Compound, Symmetry, System, Functional, Result
monoclinic Ag2PtBr8 (silver platinum bromide), "C2/m, #12", -, r²SCAN+rVV10, layer exfoliation energy 10.5 meV Å⁻²; E_exf per atom 65 meV atom⁻¹; interlayer binding energy for an energetically more favourable stacking 10.7 meV Å⁻²
monoclinic V2SeS3, "C2/m, #12", -, r²SCAN+rVV10, layer exfoliation energy 20.7 meV Å⁻²; E_exf per atom 65 meV atom⁻¹; interlayer binding energy for an energetically more favourable stacking 23.4 meV Å⁻²; N(E_F) of the monolayer 0.14 per eV per atom; valence–conduction band overlap in the monolayer 0.25 eV
trigonal BaAg2(CO3)2, "P-3, #147", -, r²SCAN+rVV10, layer exfoliation energy 22.0 meV Å⁻²; E_exf per atom 54 meV atom⁻¹; interlayer binding energy for an energetically more favourable stacking 31.7 meV Å⁻²; monolayer ionization energy 5.97 eV
Pt2AsTe, R3m, -, r²SCAN+rVV10, layer exfoliation energy 45.8 meV Å⁻²; E_exf per atom 147 meV atom⁻¹; N(E_F) of the monolayer 0.45 per eV per atom; work function difference ΔΦ between the two faces of the monolayer 0.02 eV; monolayer thickness t (top to bottom atomic plane) 3.74 Å
trigonal AgNb2Se4 (silver niobium selenide), "P3m1, #156", -, r²SCAN+rVV10, layer exfoliation energy 25.7 meV Å⁻²; E_exf per atom 39 meV atom⁻¹; interlayer binding energy for an energetically more favourable stacking 27.9 meV Å⁻²; N(E_F) of the monolayer 0.44 per eV per atom; work function difference ΔΦ between the two faces of the monolayer 0.01 eV
monoclinic Sb4(P2Se6)3, "P2_1/c, #14", -, r²SCAN+rVV10, layer exfoliation energy 29.5 meV Å⁻²; E_exf per atom 75 meV atom⁻¹; monolayer ionization energy 5.85 eV
rhombohedral Cu2SnCl6 (copper tin chloride), "R-3, #148", -, r²SCAN+rVV10, layer exfoliation energy 16.3 meV Å⁻²; E_exf per atom 62 meV atom⁻¹; monolayer ionization energy 6.01 eV; E_vac − E_CBM (monolayer) 4.96 eV
monoclinic BiS2 (bismuth disulfide), "P2_1, #4", -, r²SCAN+rVV10, layer exfoliation energy 43.0 meV Å⁻²; E_exf per atom 203 meV atom⁻¹; monolayer ionization energy 4.86 eV
rhombohedral Pt2TeSe, "R3m, #160", -, r²SCAN+rVV10, layer exfoliation energy 41.9 meV Å⁻²; E_exf per atom 134 meV atom⁻¹; N(E_F) of the monolayer 0.57 per eV per atom; work function difference ΔΦ between the two faces of the monolayer 0.45 eV; monolayer thickness t (top to bottom atomic plane) 3.96 Å
Ba8Pd3Au, R-3m, -, r²SCAN+rVV10, layer exfoliation energy 32.8 meV Å⁻²; E_exf per atom 202 meV atom⁻¹; N(E_F) of the monolayer 0.79 per eV per atom; single-layer work function Φ 2.57 eV; monolayer total magnetic moment 1.32 μB per formula unit
rhombohedral TaS2 (tantalum disulfide), "R3m, #160", layer: kind 1 of 2, r²SCAN+rVV10, layer exfoliation energy 24.3 meV Å⁻²; E_exf per atom 78 meV atom⁻¹; N(E_F) of the monolayer 0.47 per eV per atom; single-layer work function Φ 5.16 eV; monolayer thickness t (top to bottom atomic plane) 3.04 Å
monoclinic ZrTeS4, "P2/m, #10", -, r²SCAN+rVV10, layer exfoliation energy 17.1 meV Å⁻²; E_exf per atom 70 meV atom⁻¹; monolayer ionization energy 6.21 eV